We ran transition-state theory on optB88-vdW//r2SCAN+rVV10 on the reaction MoCl5 → MoCl4* + Cl* at a full inhibitor layer of (dimethylamino)trimethylsilane (bound by SiMe3(NMe2) → SiC3H9* + C2H6N*; 1.1 per nm²) on Ru(0001)-(2×2)-O (0.25 ML, hcp sites) (at a gas pressure of 10 Pa, in a 1.76 nm² simulation cell) (remark: not checked against measurements; the inhibitors move aside, over an unknown barrier; the product can fall back, so it assumes a further step that takes 1 s; with estimated vibrations) and found that its log10 of the site-normalised net rate (s⁻¹) at 250 °C, parallel reactions not considered is 3.3, its log10 of the site-normalised net rate (s⁻¹) at 400 °C, parallel reactions not considered is 2.8 and its log10 of the site-normalised net rate (s⁻¹) at 550 °C, parallel reactions not considered is 2.4.